{"formula": "cubic LuSc₃Ir₄", "sg": "Im3̄m", "xc": "r2SCAN", "ρ(300 K) [uOhm cm]": 3}
{"formula": "WNi4", "sg": "I4/m", "xc": "r2SCAN", "ρ(300 K) [uOhm cm]": 26}
{"formula": "rhombohedral LiSn₂As₂", "sg": "R3̄m", "xc": "r2SCAN", "ρ(300 K) [uOhm cm]": 83}
{"formula": "cubic ScHf₃C₄", "sg": "Pm3̄m", "xc": "r2SCAN", "ρ(300 K) [uOhm cm]": 8}
{"formula": "tetragonal Sc₄SiPS₂", "sg": "I4/mmm", "xc": "r2SCAN", "ρ(300 K) [uOhm cm]": 19}
{"formula": "orthorhombic TiBeB", "sg": "Imma", "xc": "r2SCAN", "ρ(300 K) [uOhm cm]": 20}
{"formula": "alpha-titanium silicocarbide", "xc": "r2SCAN", "ρ(300 K) [uOhm cm]": 19, "observed": "resistivity 22 μΩ cm (312 MAX phase, 300 K)"}
{"formula": "rock-salt HfC", "sg": "Fm-3m", "xc": "r2SCAN", "ρ(300 K) [uOhm cm]": 13, "observed": "resistivity 37 μΩ cm (298 K)"}